Computed values

When CuZn3Ni36O40 (space group P-1) is calculated with hybrid DFT (HSE06), the calculated band-gap energy is 3.07 eV. When La8YCu7O24 (space group Pm-3m, cubic) is calculated with r²SCAN+U, the formation enthalpy is -2.38 eV per atom. When Cu6InO8 (space group Fm-3m, cubic) (double counting: following, kelvin: 600) is calculated with r²SCAN+DMFT at 600 K, the spectral weight on magnetic ions normalised to the total at the poorer edge of the DMFT energy gap, assigned 0 if there is no gap or a broad band sets it is 0.00 %. We ran an optimally tuned hybrid (PBE-based) on Cu3SbSe3 (space group Pnma) and found that its tuned amount of Fock exchange in the short range is 26.0 % and its Wannier spread Ω of the orbital used for tuning is 0.61 Å². When the (100) surface of CeAsS (space group Pnma) is calculated with r²SCAN+rVV10, the surface energy σ is 0.70 J/m². We ran DFT (r2SCAN) on Sc6GeTe5 (space group C2/m, monoclinic) and found that its ρ is 5.45 g/cm³, its ΔE vs. competing phases is 14 meV per atom, its cohesive energy per atom is 4.57 eV per atom and its DOS at the Fermi level is 0.64 per eV per atom. When BiNi2InO6 (space group R3, rhombohedral) is calculated with r²SCAN+rVV10, the net magnetization is 0.00 μB/atom. We ran derived from HSE06, and from the study of doping limits (r²SCAN+rVV10, against HSE06's band edges) on Mg2Cd2TeSe3 (space group C2) and found that its doping-limit window width is 2.50 eV. We ran r²SCAN+U on Sr4Ca3Co4Sn(PO4)8 (space group P1) and found that its compression modulus is 81 GPa. We ran DFT (r2SCAN) on Sc8Ti9SnB36 (space group R-3m, rhombohedral) and found that its ρ is 4.29 g/cm³, its ΔE vs. competing phases is 48 meV per atom, its cohesive energy per atom is 6.48 eV per atom and its DOS at the Fermi level is 0.25 per eV per atom. We ran r²SCAN+D4 on GeSiTe3 (space group P-31m, trigonal) and found that its exfoliation energy is 17.8 meV/Å² and its exfoliation energy per unit area without the van der Waals term is 6.49 meV/Å². When the He_i defect in Ti4Ge3Si (space group P2_1/m, monoclinic) is calculated with DFT (r2SCAN), the binding energy of an extra helium atom to the host lattice is -3.56 eV, the ΔV_rel(He_i) is 8.1 Å^3 and the net cell magnetic moment change ΔM for one added He atom is 0.00 Bohr magnetons. We ran r²SCAN+rVV10 on CuZn2GaTe4 (space group I-4, tetragonal) and found that its formation enthalpy is -0.42 eV per atom. We ran DFT (r2SCAN) on Ni2As (space group P-62m, hexagonal) and found that its calculated band-gap energy is 0.00 eV. When Sm2PdGa3 (space group Cm) is calculated with DFT (r2SCAN) (remark: 4f moments left out), the net magnetization is 0.00 μB/atom. When YCuGa (space group Pnma, orthorhombic) is calculated with DFT (r2SCAN), the formation enthalpy is -0.58 eV per atom. When Hf7Sn8OsF48 (space group I4/mmm, tetragonal) is calculated with r²SCAN0, the ρ is 4.11 g/cm³ and the ΔE vs. competing phases is 137 meV per atom. When KFeTi3O8 (space group Cm, monoclinic) is calculated with r²SCAN+U, the formation enthalpy is -2.87 eV per atom. When Mg3Hf2In3 (space group Pmmm, orthorhombic) is calculated with DFT (r2SCAN), the calculated band-gap energy is 0.00 eV. When MgPt5As (space group P4/mmm, tetragonal) is calculated with DFT (r2SCAN), the ρ is 16.07 g/cm³, the ΔE vs. competing phases is -23 meV per atom, the cohesive energy per atom is 5.24 eV per atom and the DOS at the Fermi level is 0.39 per eV per atom. When Ga2Ge2O7 (space group C2/c, monoclinic) is calculated with the Bethe-Salpeter equation (on r²SCAN's bands), the Eb^BSE (lowest singlet exciton) is 0.451 eV, the energy offset ΔE of the lowest optically bright exciton from the lowest singlet state is 147 meV, the energy spacing from the lowest singlet exciton (S1) to the first nondark one is 147 meV, the total oscillator strength of the lowest bright exciton is 0.65 per nm³ and the first bright exciton's oscillator strength in its most strongly absorbed polarisation is 2.0 per nm³. We ran DFT (r2SCAN) on a (010)-oriented surface of La2MgTiO6 (space group P2_1/c, monoclinic) (remark: with the H2O and NH3 split) and found that its H2O adsorption energy minus NH3 adsorption energy on a metal/metalloid cation is -0.80 eV. When a (110)-oriented surface of chalcopyrite AgInTe2 (slab: large) is calculated with the study of adsorption in HSE06+D4 (starting from r²SCAN's structures) (remark: at this coverage), the ΔE_ads of H (HSE06-D4) is 1.00 eV. When the V_Cd^{×} defect in MgCdS2 (space group P-4m2, tetragonal) is calculated with r²SCAN+rVV10, the change in total cell magnetization due to one vacancy is 0.00 Bohr magnetons.